Calculated properties

According to DFT-r2SCAN, SnSi$_{3}$CGe$_{3}$ (Pm, #6) (remark: doubtful: the cell and its end members may not have kept one structure) has a mixing energy relative to Si$_{4}$CGe$_{3}$ and Sn$_{4}$CGe$_{3}$ in the Amm2 structure of 18.12 meV per atom.